Simulation summary

W on Si's site near the interface of pseudomorphic Si0.75Ge0.25 on Si(001), depth 2.0 Å in Si (interface 1), site coordinated by 4 Si by HSE06 hybrid DFT (remark: one site in one model; this method missed its lab check) => Fermi contact coupling of 183W at the atom carrying the most spin, charge state -1 -29.1 MHz
substitutional W on the Hf site near the interface of amorphous HfO2 on monolayer WSe2, at a depth of 3.4 Å in amorphous HfO2 from interface 1, 6-fold coordinated by O by HSE06+D3(BJ) (remark: one site in one model; this method missed its lab check) => Fermi contact coupling of 183W at the atom carrying the most spin, charge state -1 -72.9 MHz